Calculated properties

ThCN in C2/m was studied in r²SCAN, where its computed band-gap energy equals 1.6 eV.
Na₂UGeTe₄ in P2/m was studied in r2SCAN+rVV10, where its computed band-gap energy equals 0.4 eV.
La₂Pt₄Sb₃As in P4̄m2 was studied in r²SCAN, where its computed band-gap energy equals 0.0 eV.
TlV₂S₄ in Imm2 was studied in HSE, where its computed band-gap energy equals 0.8 eV.
YRhGa₃ in Pm3̄m was studied in r²SCAN, where its computed band-gap energy equals 0.0 eV.
Within HSE, Ca₅Si₂N₆ in C2/c is found to have a computed band-gap energy of 3.3 eV.
Ti₂Ni₅Pt in Pbam was studied in r²SCAN, where its computed band-gap energy equals 0.0 eV.
Within HSE, CaLaCrTiO₆ in Pc is found to have a computed band-gap energy of 3.6 eV.